* Cu1 In1 Mg1 Pt1(110) slab [F-43m], 6.7 Å film: DFT (PBEsol) DOS near EF (about ±0.2 eV) 0.431 states/eV per atom
* Co4 Ga1 Sc5 [P4/mmm]: PET-OMat-S (machine-learned potential) lowest zone-centre optic mode frequency (negative when imaginary) 61.04 cm⁻¹
* Co8 Fe4 Ga1 In3 [Pm-3m]: DFT (LDA) net magnetic moment μ 1.26 μB/atom
* Al1 Mn2 [I4/mmm], Mn-site Co, 1 in 18: hybrid DFT (HSE06) substitution energy E_sub -1.20 eV
* Ge1 Si3 V1 W1(110) slab [P4mm], 11.3 Å film: DFT (r2SCAN) work function 4.18 eV
* Ga2 In1 P2 Sb1 [Cm], neutral antisite Sb on the In sublattice, 36-atom cell: DFT (r2SCAN) calculated width of the largest electronic gap close to EF 0.346 eV, calculated energy gap between occupied and unoccupied states 0.346 eV
* Au1 Ir2 Te4 [Fd-3m], Te-site Br, 1 in 32: hybrid DFT (HSE06) substitution energy E_sub 0.49 eV
* Al2 S4 Sr1 [Cccm], neutral antisite Sr on the Al sublattice, 28-atom cell: hybrid DFT (HSE06) calculated width of the largest electronic gap close to EF 3.092 eV, calculated energy gap between occupied and unoccupied states 0.000 eV